Task: estimate the PET-OMat-S (machine-learned potential) result for a substitutional Si impurity at the Ga site (Si(Ga)) in tetragonal Fe2NiGa (space group I4/mmm, No. 139) (1 in 9).
Answer: substitutional energy -0.58 eV

Task: estimate the LAK result for Cd substituting for Si in hexagonal WSi2 (space group P6222) (1 in 18) (remark: doubtful: it includes the strain energy of another functional's geometry).
Answer: substitutional energy 2.42 eV

Q: What does r2SCAN+SOC give for a substitutional Pb impurity at the Bi site (Pb(Bi)) in tetragonal Sc2Zr2BiAs (space group I4mm, No. 107) (1 in 5) (remark: doubtful: it includes the strain energy of another functional's geometry)?
A: The substitutional energy is 0.24 eV.

Task: estimate the MACE-MPA-0 (machine-learned potential) result for a substitutional W impurity at the Cr site (W(Cr)) in hexagonal CrN2 (space group P63/mmc, No. 194) (1 in 18).
Answer: substitutional energy -0.12 eV

Q: What does MACE-MPA-0 (machine-learned potential) give for Tl substituting for In (site 2 of 3) in Ag3CuIn4Te8 (space group P-4) (1 in 8)?
A: The substitutional energy is 0.61 eV.

Q: What does PBEsol give for a substitutional Hf impurity at the Sc site (Hf(Sc)) in orthorhombic ScRhGe (space group Pnma, No. 62) (1 in 8)?
A: The substitutional energy is 0.34 eV.

Task: estimate the r2SCAN+D3(BJ) result for a substitutional P impurity at the S site (P(S)) (site 1 of 7) in trigonal Hf3ZrS7Se (space group P3m1, No. 156) (1 in 28).
Answer: substitutional energy 3.02 eV

Q: What does optB88-vdW give for a substitutional Al impurity at the Si site (Al(Si)) (next to 1 C) in orthorhombic Si6CGe5 (space group C222, No. 21) (1 in 12) (remark: doubtful: it includes the strain energy of another functional's geometry)?
A: The substitutional energy is -0.31 eV.

Q: What does optB88-vdW give for a substitutional Cl impurity at the B site (Cl(B)) in monoclinic Y2Ru2BSi2 (space group C2/m, No. 12) (1 in 4) (remark: doubtful: it includes the strain energy of another functional's geometry)?
A: The substitutional energy is 0.84 eV.

Q: What does MS0 give for Zn substituting for Cu in Hf4CuGaC2 (space group P-6m2) (1 in 4) (remark: doubtful: it includes the strain energy of another functional's geometry)?
A: The substitutional energy is -0.34 eV.

Q: What does HSE06 give for a substitutional Ti impurity at the Zr site (Ti(Zr)) (site 3 of 3) in monoclinic Zr5C3N2 (space group C2/m, No. 12) (1 in 15)?
A: The substitutional energy is 0.55 eV.

Q: What does HSE06 give for a substitutional Sn impurity at the In site (Sn(In)) in tetragonal ZrIr2In (space group I4/mmm, No. 139) (1 in 8)?
A: The substitutional energy is -0.12 eV.

Task: estimate the PET-OMAD-S+D3(BJ) (machine-learned potential) result for a substitutional Cd impurity at the Bi site (Cd(Bi)) in trigonal BiSb5Te9 (space group P3m1, No. 156) (1 in 4).
Answer: substitutional energy 0.07 eV

Task: estimate the PBEsol result for a substitutional Ga impurity at the Ag site (Ga(Ag)) in chalcopyrite AgAlTe2 (1 in 8).
Answer: substitutional energy 1.09 eV

Q: What does TPSS give for a substitutional Sb impurity at the Ge site (Sb(Ge)) (site 2 of 6) in monoclinic Sn3Ge6Si (space group Cm, No. 8) (1 in 18) (remark: doubtful: it includes the strain energy of another functional's geometry)?
A: The substitutional energy is 0.60 eV.

Task: estimate the HSE06 result for a substitutional Sb impurity at the Te site (Sb(Te)) in rhombohedral K3TaSeTe3 (space group R3m, No. 160) (1 in 12).
Answer: substitutional energy 2.24 eV

Task: estimate the HSE06 result for a substitutional Ni impurity at the Cu site (Ni(Cu)) in tetragonal V2CuAl (space group P4/mmm, No. 123) (1 in 8).
Answer: substitutional energy -0.40 eV

Q: What does r²SCAN give for Cs substituting for K in KLa2TaO6 (space group R3) (1 in 4)?
A: The substitutional energy is 0.66 eV.

Q: What does PBEsol give for a substitutional Zn impurity at the Mg site (Zn(Mg)) in cubic Mg2Sc6CO (space group Fm-3m, No. 225) (1 in 6)?
A: The substitutional energy is -0.67 eV.

Task: estimate the r²SCAN result for a substitutional Cd impurity at the Ag site (Cd(Ag)) in chalcopyrite AgGaSe2 (space group I-42d, No. 122) (1 in 10).
Answer: substitutional energy 0.31 eV

Task: estimate the r2SCAN+D3(BJ) result for a substitutional Ti impurity at the La site (Ti(La)) in rhombohedral LaAlO3 (space group R-3c, No. 167) (1 in 8) (remark: doubtful: the run may have ended in a false, metastable or unconverged electronic or spin state).
Answer: substitutional energy 4.75 eV

Q: What does PET-OMAD-S (machine-learned potential) give for Ga substituting for Al in ScNiAl (space group P31m) (1 in 9)?
A: The substitutional energy is -0.20 eV.

Q: What does r2SCAN+rVV10 give for Ir substituting for Rh in CrFeRh4Ga2 (space group P4/mmm) (1 in 16) (remark: doubtful: it includes the strain energy of another functional's geometry)?
A: The substitutional energy is 0.31 eV.

Task: estimate the r²SCAN result for a substitutional I impurity at the Te site (I(Te)) in tetragonal Ba5Bi2OTe (space group P4/mmm, No. 123) (1 in 4) (remark: doubtful).
Answer: substitutional energy 0.62 eV

Q: What does mBEEF give for a substitutional Y impurity at the Ba site (Y(Ba)) in tetragonal BaCrS2 (space group P4/nmm, No. 129) (1 in 8) (remark: doubtful: it includes the strain energy of another functional's geometry)?
A: The substitutional energy is 1.03 eV.

Task: estimate the HSE06+D3(BJ) result for a substitutional P impurity at the S site (P(S)) (site 2 of 5) in monoclinic Sn2Pt2S5Se3 (space group Pm, No. 6) (1 in 10) (remark: doubtful: the cell isn't fully relaxed).
Answer: substitutional energy 1.80 eV

Q: What does MACE-MPA-0 (machine-learned potential) give for Ni substituting for Pd (12-fold site) in YPd5Al (space group P4/mmm) (1 in 20)?
A: The substitutional energy is 0.98 eV.

Q: What does PBEsol give for In substituting for Ag in chalcopyrite AgAlS2 (space group I-42d) (1 in 8)?
A: The substitutional energy is 1.20 eV.

Q: What does PBEsol give for a substitutional P impurity at the Te site (P(Te)) in hexagonal HfZrCTe (space group P63mc, No. 186) (1 in 8)?
A: The substitutional energy is -0.54 eV.

Q: What does r2SCAN+SOC give for a substitutional Ta impurity at the Ti site (Ta(Ti)) (10-fold site) in rhombohedral Ti2PtNiSi2 (space group R3m, No. 160) (1 in 8) (remark: doubtful: it includes the strain energy of another functional's geometry)?
A: The substitutional energy is 1.36 eV.

Q: What does r²SCAN give for a substitutional vanadium impurity at the Al site in Ti5Al2C3 MAX phase (1 in 8)?
A: The substitutional energy is 1.69 eV.

Q: What does HSE06 give for a substitutional Ge impurity at the As site (Ge(As)) in tetragonal AlAs (space group P42/mnm, No. 136) (1 in 16) (remark: doubtful: it includes the strain energy of another functional's geometry)?
A: The substitutional energy is 2.42 eV.